Simulation summary

Crystal  Space group  Functional  Remark  Net magnetic moment [μB/atom]
Sn2Te5  R3m  rev-vdW-DF2  -  0.0
rhodium indium silicide Rh₂InSi  Pmmn, orthorhombic  DFT-r2SCAN  -  0.0
potassium copper telluride KCuTe  P6₃/mmc, hexagonal  DFT-r2SCAN  -  0.0
samarium mercury sulfide Sm₄HgS₂  Cmcm, orthorhombic  r²SCAN+rVV10  4f moments left out; the magnetic order is undecided  0.1
AsCaFeO₅  P2₁2₁2₁, orthorhombic  DFT-HSE06  -  0.0
Ca3LaCr2Ti2O12  Pm  r²SCAN+U  -  0.0
AcTaO4  Cmc21  DFT-r2SCAN  -  0.0
AsLiO₆Te  P3̄1c, trigonal  DFT-r2SCAN  -  0.0